At the DFT-r2SCAN level, hexagonal Zr5CSb3 in P63/mcm shows a magnetic moment per atom of 0.00 μB/atom.
According to r²SCANh, monoclinic Ca8Ge15RuO40 in Pm has a computed band gap of 1.75 eV.